r²SCAN+rVV10 predicts that Si2H6 on hydroxylated α-Al2O3(0001) with 15.3 bridging OH per nm² (molecular adsorbate, areal density 0.73 nm⁻²) (remark: not checked against measurements) has a binding energy to the surface (negative if bound) of -0.39 eV.
RPBE-D3//r²SCAN+rVV10 predicts that Si(nPr)(OMe)3 adsorbed on hydroxylated monoclinic HfO2(-111), with 2.3 terminal OH and 2.3 bridging OH per nm² (molecular adsorbate, areal density 0.76 nm⁻²) (remark: not checked against measurements) has a binding energy to the surface (negative if bound) of -1.63 eV.
r²SCAN+rVV10 gives NF3 on α-cristobalite SiO2(101) with 4.9 Si-CH3/nm² (molecular adsorbate, areal density 0.61 nm⁻²) (remark: not checked against measurements; at best metastable, as a reacted form is lower in r2SCAN+rVV10) a binding energy to the surface (negative if bound) of -0.20 eV.
RPBE//rev-vdW-DF2 predicts that AlI_ads on molybdenum (111) (remark: the same calculation in rev-vdW-DF2 missed its lab check) has a ΔE_ads (negative for stable adsorption) of -3.29 eV and a formation energy, ΔE_form, using solid Al, HI gas and H2 gas as references of -2.88 eV.
r²SCAN+rVV10 predicts that SiMe3(NHSiMe3) adsorbed on Si(100)-(2×1), with one OH and one H on each dimer, and every OH on the same side of the row (coverage 0.85 per nm², intact) (remark: not checked against measurements) has a binding energy to the surface (negative if bound) of -0.86 eV.
rev-vdW-DF2//r²SCAN+rVV10 gives CH4 adsorption on chlorinated rutile-phase TiO2(110) (2.6 Cl_t and 2.6 Cl_br per nm²) (molecular adsorbate, areal density 0.87 nm⁻²) (remark: not checked against measurements; depends on the slab's thickness) a binding energy to the surface (negative if bound) of -0.24 eV.
vdW-DF2 predicts that tricarbonyl(2,3-dimethylbutadiene)ruthenium adsorbed on bare Ru(0001) (molecular adsorbate, areal density 0.99 nm⁻²) (remark: the same calculation in r2SCAN+rVV10 missed its lab check; at best metastable, as a reacted form is lower in r2SCAN+rVV10) has a binding energy to the surface (negative if bound) of -1.36 eV.
RPBE-D3//r²SCAN+rVV10 predicts that SiH2I2 on (2×1) Si0.5Ge0.5(100) with the dimer dangling bonds saturated by hydrogen, one H per dimer atom (molecular adsorbate, areal density 0.82 nm⁻²) (remark: not checked against measurements; one random arrangement of the alloy) has a binding energy to the surface (negative if bound) of -0.40 eV.